Calculated properties

crystal & symmetry & functional & result \\
\hline
InZnAu$_6$Sc$_8$ & C2/m & PET-OMAD-S (machine-learned potential) & minimum optical phonon frequency ω$_{min}$ at the Γ point (imaginary modes negative) 28.43 cm⁻¹ \\
AlKFr$_2$Cl$_6$ & Fm-3m & PET-MAD-S 1.6 (machine-learned potential) & enthalpy of formation -2.14 eV per atom \\